- amorphous InGaZnO4 cooled from the melt at 3 K/ps, O atom (neighbours Zn at 1.92 Å (which has 4 O), Zn at 1.94 Å (4 O), Zn at 2.12 Å (4 O), In at 2.12 Å (5 O)), melt-quench model no. 4, without defects: r²SCAN ΔSCF (remark: not checked against measurements; a learned potential made the glass) core-level O 1s binding-energy shift (relative to its element's mean in the defect-free film) 0.19 eV